TaCl5 adsorbed on a full inhibitor layer of (dimethylamino)trimethylsilane (bound by SiMe3(NMe2) → SiC5H14N* + ½ H2; 2.0 per nm²) on Mo(110) (clean surface) (1.54 nm² supercell) was studied in transition-state theory on optB88-vdW//r2SCAN+rVV10 (remark: not checked against measurements; with estimated vibrations), where its activation energy for molecular desorption from the Arrhenius equation at 400 °C equals 0.86 eV, its log10 of the rate coefficient for molecular desorption in s⁻¹ at 250 °C equals 9.3, its log10 of the rate coefficient for molecular desorption in s⁻¹ at 400 °C equals 11.2 and its log10 of the rate coefficient for molecular desorption in s⁻¹ at 550 °C equals 12.4.
HfCl4 adsorbed on a full inhibitor layer of 1,2,4-triazole (bound by triazole + OH* → C2H2N3* + H2O; 3.4 per nm²) on amorphous SiO2 with 4.1 OH per nm² (1.45 nm² cell) was studied in transition-state theory on rev-vdW-DF2//r2SCAN+rVV10 (remark: not checked against measurements; one patch of a glass that a learned potential made; the slab has a lower form; with estimated vibrations), where its activation energy for molecular desorption from the Arrhenius equation at 250 °C equals 1.35 eV, its log10 of the rate coefficient for molecular desorption in s⁻¹ at 150 °C equals 1.9, its log10 of the rate coefficient for molecular desorption in s⁻¹ at 250 °C equals 5.0 and its log10 of the rate coefficient for molecular desorption in s⁻¹ at 350 °C equals 7.1.